crystal; symmetry; system; theory; remark; result
H-covered InP(001)-2×2; -; "reaction Zn(C2H5)2(g) + H* → ZnC2H5* + C2H6(g) (exchange with a surface group; the molecule's C atom bonds to the surface group's H atom, and the rest of the molecule stays on the surface) at a surface P atom, one H on each dimer, 1.39 nm² cell"; RPBE//r²SCAN+rVV10; not checked against measurements; "activation energy with respect to the adsorbed reactant 0.85 eV; transition-state energy relative to the separated reactants 1.17 eV; barrier for the back reaction of the adsorbed products 2.01 eV; overall energy barrier including desorption (largest rise from any state to a later one) 1.17 eV"
(101) face of alpha-cristobalite SiO₂ carrying 4.9 hydroxyls per square nanometre as single silanols; -; "C atom (in C10H18HfNO; bonded to H, 2 C and Hf; one of 5 alike) of the adsorbed product of the step O-Hf(C5H5)(NMe2)2* + iPrOH → O-Hf(C5H5)(NMe2)(OiPr)* + HNMe2 (earlier: HfCp(NMe2)3 binds at O-H and loses NMe2 as HNMe2), surface coverage 0.61 nm⁻²"; r²SCAN on r²SCAN+rVV10 geometries; the product may have lower forms; "Q_Bader of C (ground state) -0.17 e; final-state partial charge on C from Bader analysis, including the charge of the core hole -1.28 e; Bader electrons gained by the adsorbate upon core-hole creation (overestimates the charge transfer) 0.09; difference between the highest and lowest initial-state C 1s shifts of like atoms 0.15 eV"
free-standing rutile (P42/mnm) TiO₂(001) slab with 10 cation layers; -; ε∥ = +2% (biaxial), no surface passivation; r²SCAN+rVV10; not checked against measurements; "effective coordination number (ECoN) of cation layer 7 from the higher-vacuum-level surface 5.2; effective coordination number (ECoN) of cation layer 8 from the higher-vacuum-level surface 5.1; effective coordination number (ECoN) of cation layer 9 from the higher-vacuum-level surface 4.8; effective coordination number (ECoN) of cation layer 10 from the higher-vacuum-level surface 3.8"
oxygen vacancy in amorphous indium–zinc oxide (In:Zn atomic ratio 5:1); -; average over sites, Fermi energy at the conduction band bottom, with respect to ½O₂; HSE; "a learned potential made the glass; not checked against measurements; some of its traps are shallow in r2SCAN, and may ionise in a larger cell"; E_form, charge state 0 3.16 eV
second transition state in the aqueous cleavage of the Si-O bond of Si-OH at a corner of the cube Si8O12, whose other corners bear H (a cluster model of SiO2) by HF; -; "3 further explicit waters, etchant at 1 mol/L, associative path; at this point: Si-O breaks"; ωB97M-V/SMD//B3LYP-D4; -; "Si-O Wiberg bond order (bond to the leaving group) 0.25; charge of the central Si in Knizia's intrinsic atomic orbital scheme 1.97 e; leaving O atom charge (IAO) -0.74 e"
initially clean Al(100) after adsorption of 0.8 O atoms per nm²; -; reaction H2O(g) → O(surface) + H2(g), cell area 1.27 nm²; rev-vdW-DF2//r²SCAN+rVV10; "r2SCAN+rVV10 missed its lab check; a rebuilt layer, which a real surface needn't reach"; integral reaction energy at this coverage, averaged from zero coverage -1.77 eV
silicon nitride wet-etch step in which water, aided by HF, cleaves the Si-N bond of the model cluster Si(OH)₃-NH₂ in aqueous solution; -; 3 additional explicit water molecules, 1 M etchant, associative mechanism; ωB97M-V/SMD//B3LYP-D4; this method missed its lab check; "electronic complexation energy (reactant complex minus separated reactants) -68.8 kJ/mol; ΔE‡_el (separated reactants → TS1, Si-O bond formation) -64.0 kJ/mol; electronic energy of the intermediate adduct with respect to the isolated reactants -84.9 kJ/mol; ΔE(TS2, Si–N cleavage + H transfer) vs. separated reactants -58.0 kJ/mol; ΔEel(separated reactants → product complex) -133.0 kJ/mol"
amorphous indium gallium zinc oxide with an atomic ratio of In:Ga:Zn = 1:3:6; -; O atom (bonded to 2 Ga and 2 Zn at 1.89 to 2.17 Å), defect-free quenched configuration #2; LAK on r²SCAN geometries; "such values missed their lab check; a learned potential made the glass"; C_Q (e²qQ/h) of ¹⁷O -2.32 MHz
C; Fd-3m; interstitial Al; r²SCAN; -; "Bader charge on Al for defect charge state q = +3 2.53 e; Bader charge on Al for defect charge state q = +2 2.52 e; Bader charge on Al for defect charge state q = +1 2.51 e; Bader charge on Al for defect charge state q = 0 2.48 e; Bader charge on Al for defect charge state q = -1 2.48 e; Bader charge on Al for defect charge state q = -2 2.48 e"
surface-fluorinated α-Al₂O₃(0001), 15.3 F nm⁻²; -; ligand transfer F* + SiCl4 → Cl* + SiFCl3, which hands Cl to a top Al atom (originally bonded to 3 O and 3 F), cell area 1.37 nm²; r²SCAN+rVV10; "not checked against measurements; a surface atom is also pulled from its site"; energy change from the separated reactants to the products as adsorbed, desorption not included 1.86 eV
Si-centred dangling bond with O₂Si back-bonds near the interface of SiO₂ on Si(001), model #2; -; 0.9 Å into the amorphous SiO2 from interface 1, total charge +1, reaction: Si-H → bare Si + H in a nearby bond; r²SCAN; "one path at one site in one model; only H's modes are counted; the same calculation in HSE06 missed its lab check"; "ZPE correction to the forward barrier (H) -0.101 eV; ZPE correction to the forward barrier (D) -0.072 eV; change in reverse barrier height due to zero-point energy, H case -0.095 eV; zero-point shift of the backward barrier, ²H -0.067 eV; ΔZPE of reaction for H -0.006 eV; zero-point energy correction to the reaction energy, with deuterium -0.004 eV"
H-terminated Si(001)-(2×1) except at the reaction site; -; "reaction GeH3* + H* → GeH2* + H2(g) (elimination from an adsorbed fragment; the group's H leaves with the other site's H, and its Ge atom bonds to that site) at the two atoms of one dimer (Si-GeH3 and Si-H), surface supercell of 2.36 nm²"; r²SCAN+rVV10; -; zero-point energy correction to the reaction energy to the separated products -0.15 eV